DFT results

formula	space group	system	method	remark	result
dried a-SiO2 slab with a free OH coverage of 1.4 nm⁻² and strained Si exposed at the surface	-	N atom (bonded to H, C and Si; accepting an H bond from O, donating an H bond to O) of intact adsorbed SiH2(NHtBu)2, surface coverage 0.69 nm⁻²	HSE06 ΔSCF on r2SCAN+rVV10 geometries	its lab check passed, but had no case like this; one small patch, and a learned potential made the glass; the surface is metastable, as it has a lower form	EB(N 1s) (adsorbate-free surface E_vac = 0, calibrated to one experimental line) 404.77 eV
uncovered (0001) surface of the hexagonal phase of La2O3	-	ordered monolayer of the phosphonic acid C12H27O3P (R-PO(OH)2 → RPO3H* + H*, R = dodecyl, H* on a surface anion), grafting density 3.74 molecules/nm², 2 per simulation cell	rev-vdW-DF2	this kind of calculation missed its lab check; protons moved, so the layer isn't quite the equation's product; includes a rearrangement of the surface	ML thickness (top atom of uncoated substrate to top atom of film, leaving out H) 12.7 Å
ordered Hf0.5Zr0.5O2	Pc	defect pair of a silicon-on-hafnium substitution and the oxygen self-interstitial (Si_Hf–O_i), polar orthorhombic phase, Hf and Zr in alternate (001) planes, charge +1, spin 1/2, about C1 symmetry, nucleus: O with 1 Si at 1.88 Å, 1 Hf at 2.09 Å and 1 Zr at 2.19 Å, 2.43 Å from the atom with the most spin	HSE06	this charge is never the stable one	isotropic part of the ¹⁷O hyperfine tensor -1.94 MHz; axial component of the ¹⁷O hyperfine tensor, (A∥ − A_iso)/2 -5.07 MHz; quadrupolar coupling constant χ of oxygen-17 -3.50 MHz; nuclear quadrupole coupling asymmetry η 0.70; net spin within the atom's Voronoi cell 0.026 electrons; integrated p spin density inside the atomic PAW sphere 0.023 electrons
In2 cluster on Rh(111)	-	most stable cluster geometry obtained, surface reaction not included	RPBE	the same calculation in r2SCAN+rVV10 missed its lab check	energy gain per atom on clustering of isolated adatoms (positive if clustering is favourable) 0.01 eV; binding energy of one atom to the rest of the adsorbed cluster, relative to an isolated adatom (positive if bound) 0.01 eV; average binding energy per atom of the supported cluster, free-atom reference (positive = bound) 2.88 eV
Al3Hf	I4/mmm	hafnium self-interstitial (Hf_i), Al3Ti-type structure	PBEsol + transition-state theory with r2SCAN vibrations	the same calculation in r2SCAN missed its lab check on diffusion in compounds; its lowest form is Hf on Al's site plus Al interstitial; a lower path may exist	lg D of the migrating defect in the [001] direction (c axis), D in cm² s⁻¹, 300 °C -23.8
tantalum mononitride (TaN)	P-62m	Ar_i migration, Ar kicks out N and occupies its site en route, parallel to [001], the direction of fastest transport	r2SCAN+rVV10 + harmonic transition-state theory on rescaled r2SCAN geometries and vibrations	not checked against measurements; the small cell strains the interstitial, raising its energy; the small cell strains the saddle, raising its energy; one saddle of the network is mostly a move of host atoms, with an assumed prefactor; a lower path may have been missed; most of the impurity would be trapped at vacancies, so a measured diffusivity would be lower	log₁₀[D(100 °C)/(m² s⁻¹)] -51.4; log₁₀[D(400 °C)/(m² s⁻¹)] -30.9; log₁₀[D(800 °C)/(m² s⁻¹)] -21.4; effective activation energy of diffusivity, −kB d(ln D)/d(1/T), at 400 °C 3.40 eV; log10 D0 (D0 in m²/s, T = 400 °C) -5.5
5L MoSe2 (AbA BcB AbA BcB CaC)	-	stacking written from the bottom layer up, anion sites capitalized	HSE06 on r2SCAN+rVV10 geometries	not checked against measurements	calculated E_gap 1.51 eV
SiH3SiHSiH3 adsorbed on Ru/Si-terminated CsCl-type RuSi(110) precovered with 7.2 Cl per nm²	-	in-plane cell area 0.97 nm²	rev-vdW-DF2	the surface itself rearranges; the layer rearranges into a higher form than its reference, and a lower one may exist; an adsorbate has partly split; an adsorbed state may be short-lived	adsorbate net charge from Bader charge analysis 0.50 e; work-function difference between the surface with and without the adsorbate -0.56 eV; highest unscaled harmonic adsorbate frequency ω_max 2182 1/cm
α-Al2O3	R-3c	Cl on O's site next to Cl on O's site, in its lowest form at each charge	r²SCAN	not checked against measurements	lowest of the three principal elastic dipole components, charge +2, Fermi level pinned to the VBM (positive = lattice dilation) 28.3 eV; intermediate principal value of the elastic dipole tensor (positive = expansive) for charge state +2, Fermi level at the VBM 34.1 eV; largest principal value of the elastic dipole tensor in charge state +2 with the Fermi level at the VBM (positive for lattice expansion) 57.9 eV
amorphous phase of In-Ga-Zn-O with 1:4:1 cation stoichiometry	-	In atom (bonded to 5 O; 3.86 Å from the defect) at an O vacancy (charge +2; the missing O was bonded to 1 In and 2 Ga; nearest metals In at 1.8 Å, Ga at 2.2 Å, Ga at 2.5 Å, In at 3.2 Å and Ga at 3.5 Å)	r²SCAN	not checked against measurements; a learned potential made the glass; includes a lasting rearrangement of the glass; without the cell's charged background, about 0.2 eV higher per unit of positive charge; with the core hole its sign may differ	In 1s binding energy shift in the initial-state approximation, relative to the In mean in the pristine film 0.40 eV; initial-state ΔBE(In 1s) vs. the same atom without the defect 0.22 eV
free-standing HfO2 slab (parent phase: antipolar orthorhombic Pbca, orientation: (201), cation layers: 8)	-	reference cell for hkl: 10.0 × 5.2 × 5.0 Å, adsorbate loading per face: 3 H2O per 74 Å²	r2SCAN+rVV10	this method missed its lab check	surface energy σ (mean of both faces, relative to the crystal and free H2O at 0 K) 0.72 J m⁻²; E_ads per H2O on the clean slab (negative if exothermic) -1.948 eV
a single Pd adatom on Au(111)	-	-	r2SCAN+rVV10	this method missed its lab check on barriers	ΔE_hop, easy direction 0.128 eV
bare GaAs(110)	-	N atom (in C6H18N3Ti; bonded to 2 C and Ti; one of 2 alike) of the adsorbed product of the step Ti(NMe2)4 → Ti(NMe2)3* + NMe2*, coverage 0.74 per nm²	r2SCAN ΔSCF on r2SCAN+rVV10 geometries	not checked against measurements; the product may have lower forms	initial-state part of the N 1s shift (relative to N bonded to 2 C and Ti in gaseous Ti(NMe2)4) 2.19 eV
c-SrTiO3:La (Pm-3m) with La_Sr on 12.5% of Sr sites, 2.1×10²¹ cm⁻³	-	periodically repeated neutral dopants, lattice constants fixed at the undoped r2SCAN values, no SOC	TASK on r2SCAN geometries	the same calculation in HSE06 missed its lab check; forms that distort the whole host were lower	calculated band gap change of the undoped host at the same electron concentration in a jellium background 0.203 eV; Drude effective mass of the pure host with as many conduction electrons on a homogeneous positive background 0.807 m_e; Drude plasma frequency of the pristine host with the same electron concentration and a uniform compensating background 1.89 eV
aqueous conversion of [VF2(OH)2(H2O)2]⁻ (distorted octahedral, triplet) to [VF2(OH)2(H2O)]⁻ (trigonal bipyramidal, triplet)	-	mass-balanced with liquid-phase water	r2SCAN-D4/SMD//B3LYP-D4 with no outer waters	not checked against measurements	standard Gibbs energy change at 25 °C -10.4 kJ/mol
near-interface Cu_In in an a-HfO2/a-In3GaZn2O8 stack	-	site in the amorphous In3GaZn2O8 film, 0.6 Å off interface 2, CN = 6 (O)	HISS	one site in one model; one charge is only metastable; the glass itself may hold the carrier	trap energy ET − EV for the -1/-2 transition, with respect to the a-In3GaZn2O8 valence band 4.04 eV
reaction COOH* → CO* + OH* on Al/Cu-terminated θ-CuAl2(101)	-	-	RPBE//rev-vdW-DF2	not checked against measurements	energy of reaction with all species adsorbed separately -0.22 eV
hydrogenated amorphous silicon-carbon alloy (a-SiC:H) with 42 at.% H (model composition Si40C44H60)	-	reaction Si-C + CH3OH → Si-OCH3 + H-C of one molecule with one Si-C bond, for cleavage of one typical Si–C bond of length 1.89 Å, Si center bound to 4 C, departing C bound to 2 H and 2 Si, angles at C of 105°, 107° and 115° to the bond	rev-vdW-DF2 on r2SCAN+rVV10 geometries	barely checked against measurements; the glass is a bond-switching model; probably about 0.2 eV too low, to judge by coupled cluster on molecules; the highest of 2 saddles; a higher saddle may lie on the way	reaction barrier measured from the free molecule and the empty glass 3.19 eV; activation energy Ea from the lowest-energy pre-reaction state at the bond 2.96 eV
hafnon (hafnium orthosilicate)	-	scandium-on-hafnium substitution (Sc_Hf), charge +1, spin 1, about C1 symmetry, nucleus: Sc with 8 O at 2.05 to 2.77 Å, part of the defect, 2.29 Å from the atom with the most spin	DD-PBE0 on HSE06 geometries	a lower, rearranged state exists	net spin within the atom's Voronoi cell -0.007 electrons
otherwise H-covered Si(110)	-	reaction Si3H8(g) → SiH(SiH3)2* + H* (dissociative adsorption) at two top atoms that face each other across a trough (bare Si and bare Si), 1.25 nm² cell	r2SCAN+rVV10	this method missed its lab check on barriers; the saddle may be that of another motion	transition-state energy relative to the adsorbed state 0.02 eV; apparent activation energy (TS relative to the separated reactants) -0.32 eV; reverse activation energy 2.26 eV; energetic span of the reaction path (largest rise from any state to a later one) 0.02 eV
sublimation Al2(C7H17N2O)2(Me)4(s) → Al2(C7H17N2O)2(Me)4(g) (C7H17N2O has SMILES CN(C)CC([O-])CN(C)C)	-	molecular crystal in P-1, 1 formula unit in the primitive cell, hypothetical structure modelled on the In analogue, disorder replaced by one ordered configuration	PBE0-D4//rev-vdW-DF2	the same calculation in rev-vdW-DF2 missed its lab check on differences between like compounds	molar enthalpy of sublimation at T = 298 K 100.0 kJ/mol
reactant complex for gas-phase abstraction from Ta(CH3O)5 by CH3 to give Ta(CH3O)4(HCHO) and CH4	-	calculated as a doublet	ωB97M-V//ωB97X-D3(BJ)	not checked against measurements	enthalpy at 298 K with respect to the infinitely separated reactants -7.2 kJ/mol
fluorinated bixbyite In2O3(111), with 3.4 F per nm²	-	ligand transfer F* + AlCl(CH3)2 → CH3* + AlFCl(CH3), which hands CH3 to a top In atom (originally bonded to 3 O and 3 F; already with 2 CH3 in place of as many F; already 2.7 Å from its original site), 1.78 nm² cell	HSE06-D3(BJ)//r2SCAN+rVV10	not checked against measurements; the reagent may bind far more strongly at the surface's O	reactant adsorption energy before reaction (negative means binding) -2.66 eV
gas-phase dissociative electron attachment e⁻ + Hf(vinyl)(NMe2)3 → Hf(NMe2)3 + C2H3⁻	-	-	PBE0-D3(BJ)//ωB97X-D3(BJ)	not checked against measurements	thermochemical onset at 0 K 3.24 eV